Task: estimate the TASK result for InBN2 (R3m).
Answer: hole mass (harmonic mean over directions) 0.417 m_e

Task: estimate the r2SCAN meta-GGA result for Cs2HgSe2 (C2/m) (+2.4% biaxial strain in the (001) plane).
Answer: hole mass (harmonic mean over directions) 1.198 m_e, energy relative to the unstrained cell 3.792 meV/atom and mean in-plane stress, positive in tension 0.587 GPa